Simulation summary

According to r2SCAN+rVV10, InScN2 (P-3m1) (remark: doubtful) has a hole effective mass (harmonic mean over directions) of 0.301 m₀. At the DFT-r2SCAN level, CaPdP (P63/mmc) (+2% biaxial strain in the (10-10) plane) shows a N(E) within ~0.2 eV of E_F of 0.547 states/eV per atom, a strain energy per atom of 6.810 meV/atom and a mean in-plane stress (negative in compression) of 2.749 GPa.